Simulation summary

Q: What does r2SCAN give for the Au-Zn-Ga compound Au6ZnGa in Pmmm?
A: The density of states within about 0.4 eV of the Fermi level is 0.267 states/eV per atom.

Q: What does r2SCAN give for Al3 C2 N1 Ti9 in P-3m1 (-3.6% biaxial strain in the (10-10) plane, other dimensions held)?
A: The density of states within about 0.4 eV of the Fermi level is 0.661 states/eV per atom, the energy relative to the unstrained cell is 49.12 meV/atom and the mean in-plane stress, positive in tension is -16.48 GPa.

Q: What does HSE06 give for the Rh-Sn compound RhSn4 in P3121 (at 1 GPa)?
A: The density of states within about 0.4 eV of the Fermi level is 0.245 states/eV per atom.

Task: estimate the r2SCAN result for the strontium niobium iron sulfide Sr3NbFe2S9 in P-3m1.
Answer: density of states within about 0.4 eV of the Fermi level 0.424 states/eV per atom, spin polarisation near the Fermi level -28.75 % and largest spin moment on one atom 3.380 μB

Q: What does r2SCAN give for the Hf-Zn compound Hf6Zn7 in R-3m?
A: The density of states within about 0.4 eV of the Fermi level is 0.784 states/eV per atom, the shear modulus (Hill average) is 61.38 GPa, the Young's modulus (Hill average) is 157.0 GPa, the elastic constant C11 is 208.6 GPa, the elastic constant C12 is 79.89 GPa and the elastic constant C13 is 75.59 GPa.

Task: estimate the HSE06 result for the Fe-Co-Mn compound Fe9Co2Mn in P4/mmm.
Answer: density of states within about 0.4 eV of the Fermi level 0.379 states/eV per atom, spin polarisation near the Fermi level -35.65 %, elastic constant C11 279.8 GPa, elastic constant C12 56.95 GPa, elastic constant C13 109.5 GPa and elastic constant C33 204.6 GPa

Task: estimate the rVV10 result for S5 Se2 Te1 Zr4 in P3m1 (remark: doubtful: the average over energy may be far from the value at the Fermi level itself, and can even change the other way).
Answer: density of states within about 0.4 eV of the Fermi level 0.465 states/eV per atom

Q: What does LDA (VWN) give for UPt2In in I4/mmm?
A: The density of states within about 0.4 eV of the Fermi level is 1.762 states/eV per atom and the largest spin moment on one atom is 1.305 μB.